Simulation summary

## bare Cu(111), ordered monolayer of the amine C4H11N (R-NH2 → RNH2*, R = butyl), 3.64 molecules per nm², 1 per cell
rev-vdW-DF2 results
remark: not checked against measurements
reaction energy per molecule (from the uncoated surface and the gas, negative if favourable): -0.87 eV
reaction energy per area (from the uncoated surface and the gas, negative if favourable): -3.2 eV/nm²
work function of the uncoated surface: 5.07 eV